* monoclinic HPbSeBr (C2/m), Br-site I (IBr), sublattice concentration 1/6: r²SCAN (remark: doubtful: it includes the strain energy of another functional's geometry) substitution energy 0.4 eV
* orthorhombic NiZn$_{6}$ (Cmcm), Zn-site Al (AlZn) (next to 2 Ni and 7 Zn), sublattice concentration 1/24: LDA (remark: doubtful: it includes the strain energy of another functional's geometry) substitution energy -0.4 eV